Calculated properties

With r2SCAN, we obtain for tetragonal NbNi₂Al₃ (P4/mmm, no. 123) a ΔH_f of -0.58 eV per atom.
With r2SCAN, we obtain for rhombohedral LaZn₃As₃ (R-3, no. 148) a ΔH_f of -0.72 eV per atom.